Pca2₁ ZrO2 with 12.5% Y on cation sites and 6.25% F on anion sites, 0 GPa, Zr28Y4O60F4 quasirandom supercell, single configuration, single domain, 1-axis on the long axis, 3-axis on the polarization vector as defined from cubic fluorite by GGA-PBEsol (remark: not checked against measurements) → piezoelectric constant d33 -2.2 pm/V, piezoelectric constant d31 -1.8 pm/V, piezoelectric constant d32 -2.5 pm/V, piezoelectric constant d15 -2.4 pm/V, piezoelectric constant d24 9.2 pm/V, piezoelectric constant d33,f of a clamped film (along c) -3.63 pm/V
polar o-HfO2 co-doped on the cation sublattice with Gd (12.5%) and Nb (12.5%), 0 GPa, Hf24Gd4Nb4O64 quasirandom supercell, single configuration, single domain, 1-axis on the long axis, 3-axis on the polarization vector as defined from cubic fluorite by r²SCAN+rVV10 (remark: not checked against measurements) → piezoelectric constant d33 -3.2 pm/V, piezoelectric constant d31 -4.6 pm/V, piezoelectric constant d32 -2.0 pm/V, piezoelectric constant d15 -3.6 pm/V, piezoelectric constant d24 9.1 pm/V, piezoelectric constant d33,f of a clamped film (along c) -5.12 pm/V
wurtzite Al0.75Sc0.25N with Be on 8.33% of the cation sites and O on 8.33% of the anion sites, stress-free, one quasi-random Al32Sc12Be4N44O4 cell, single domain by r²SCAN+rVV10 (remark: this method missed its lab check) → piezoelectric constant d33 15.9 pm/V, piezoelectric constant d31 -5.6 pm/V, piezoelectric constant d15 -2.2 pm/V, piezoelectric constant d33,f of a clamped film (along c) 10.14 pm/V
Ga-doped wurtzite AlN with Ga on 16.7% of cation sites, fully relaxed, single Al40Ga8N48 SQS, single domain by r²SCAN+rVV10 (remark: this method missed its lab check) → piezoelectric constant d33 4.4 pm/V, piezoelectric constant d31 -1.9 pm/V, piezoelectric constant d15 -2.8 pm/V, piezoelectric constant d33,f of a clamped film (along c) 3.39 pm/V
polar orthorhombic (Pca21) ZrO2 with Pb on 9.38% of the cation sites and compensating vacancies on 4.69% of the O sites, stress-free, one quasi-random Zr29Pb3O61 cell, single domain, axis 1 the long one and 3 along the polarization as counted from fluorite by r²SCAN+rVV10 (remark: not checked against measurements) → piezoelectric constant d33 -2.4 pm/V, piezoelectric constant d31 -2.7 pm/V, piezoelectric constant d32 -7.4 pm/V, piezoelectric constant d15 -4.4 pm/V, piezoelectric constant d24 8.6 pm/V, piezoelectric constant d33,f of a clamped film (along c) -5.35 pm/V
wurtzite AlN with Li on 12.5% of the cation sites and Hf on 25% of the cation sites, stress-free, one quasi-random Al30Hf12Li6N48 cell, single domain by r2SCAN meta-GGA (remark: the same calculation in r2SCAN+rVV10 missed its lab check) → piezoelectric constant d33 41.3 pm/V, piezoelectric constant d31 -14.1 pm/V, piezoelectric constant d15 -1.7 pm/V, piezoelectric constant d33,f of a clamped film (along c) 20.34 pm/V
wurtzite AlN alloyed with Be and Zr at 4.17% and 4.17% of the cation sites, respectively, fully relaxed, single Al44Be2Zr2N48 SQS, single domain by GGA-PBEsol (remark: the same calculation in r2SCAN+rVV10 missed its lab check) → piezoelectric constant d33 7.5 pm/V, piezoelectric constant d31 -3.0 pm/V, piezoelectric constant d15 -3.1 pm/V, piezoelectric constant d33,f of a clamped film (along c) 5.40 pm/V
wurtzite AlN alloyed with In and Gd at 4.17% and 4.17% of the cation sites, respectively, fully relaxed, single Al44In2Gd2N48 SQS, single domain by r2SCAN meta-GGA (remark: the same calculation in r2SCAN+rVV10 missed its lab check) → piezoelectric constant d33 5.6 pm/V, piezoelectric constant d31 -2.4 pm/V, piezoelectric constant d15 -3.0 pm/V, piezoelectric constant d33,f of a clamped film (along c) 4.17 pm/V
wurtzite AlN with Li on 12.5% of the cation sites and Si on 25% of the cation sites, stress-free, one quasi-random Al30Si12Li6N48 cell, single domain by r2SCAN meta-GGA (remark: the same calculation in r2SCAN+rVV10 missed its lab check) → piezoelectric constant d33 5.0 pm/V, piezoelectric constant d31 -2.0 pm/V, piezoelectric constant d15 -2.1 pm/V, piezoelectric constant d33,f of a clamped film (along c) 3.99 pm/V
polar orthorhombic (Pca21) Hf0.5Zr0.5O2 with Te on 3.12% of the cation sites, 0 GPa, Zr16Hf15TeO64 quasirandom supercell, single configuration, single domain, 1-axis on the long axis, 3-axis on the polarization vector as defined from cubic fluorite by GGA-PBEsol (remark: not checked against measurements) → piezoelectric constant d33 -1.9 pm/V, piezoelectric constant d31 -2.7 pm/V, piezoelectric constant d32 -2.2 pm/V, piezoelectric constant d15 -3.0 pm/V, piezoelectric constant d24 8.1 pm/V, piezoelectric constant d33,f of a clamped film (along c) -3.52 pm/V
Nd-doped wurtzite GaN with Nd on 16.7% of cation sites, fully relaxed, single Ga40Nd8N48 SQS, single domain by DFT-LDA (remark: the same calculation in r2SCAN+rVV10 missed its lab check) → piezoelectric constant d33 6.3 pm/V, piezoelectric constant d31 -3.2 pm/V, piezoelectric constant d15 -6.1 pm/V, piezoelectric constant d33,f of a clamped film (along c) 3.87 pm/V
wurtzite AlN with B on 16.7% of the cation sites and Gd on 16.7% of the cation sites, stress-free, one quasi-random Al32B8Gd8N48 cell, single domain by GGA-PBEsol (remark: the same calculation in r2SCAN+rVV10 missed its lab check) → piezoelectric constant d33 10.6 pm/V, piezoelectric constant d31 -4.9 pm/V, piezoelectric constant d15 -4.6 pm/V, piezoelectric constant d33,f of a clamped film (along c) 6.69 pm/V
polar orthorhombic (Pca21) Hf0.5Zr0.5O2 with Mg on 6.25% of the cation sites and compensating vacancies on 3.12% of the O sites, stress-free, one quasi-random Hf15Zr15Mg2O62 cell, single domain, axis 1 the long one and 3 along the polarization as counted from fluorite by r²SCAN+rVV10 (remark: not checked against measurements) → piezoelectric constant d33 -1.0 pm/V, piezoelectric constant d31 -0.5 pm/V, piezoelectric constant d32 -2.4 pm/V, piezoelectric constant d15 0.2 pm/V, piezoelectric constant d24 9.6 pm/V, piezoelectric constant d33,f of a clamped film (along c) -1.98 pm/V
wurtzite GaN alloyed with Mg and Zr at 8.33% and 8.33% of the cation sites, respectively, fully relaxed, single Ga40Mg4Zr4N48 SQS, single domain by DFT-LDA (remark: the same calculation in r2SCAN+rVV10 missed its lab check) → piezoelectric constant d33 5.8 pm/V, piezoelectric constant d31 -2.6 pm/V, piezoelectric constant d15 -3.9 pm/V, piezoelectric constant d33,f of a clamped film (along c) 4.06 pm/V
wurtzite AlN alloyed with Sr and Si at 12.5% and 12.5% of the cation sites, respectively, fully relaxed, single Al36Sr6Si6N48 SQS, single domain by r²SCAN+rVV10 (remark: this method missed its lab check) → piezoelectric constant d33 4.5 pm/V, piezoelectric constant d31 -2.0 pm/V, piezoelectric constant d15 -4.0 pm/V, piezoelectric constant d33,f of a clamped film (along c) 3.26 pm/V
wurtzite AlN with La on 25% of the cation sites, with the dopants filling whole columns along c, stress-free, Al36La12N48 cell, single domain by DFT-LDA (remark: the same calculation in r2SCAN+rVV10 missed its lab check) → piezoelectric constant d33 4.2 pm/V, piezoelectric constant d31 -2.1 pm/V, piezoelectric constant d15 -8.3 pm/V, piezoelectric constant d33,f of a clamped film (along c) 3.08 pm/V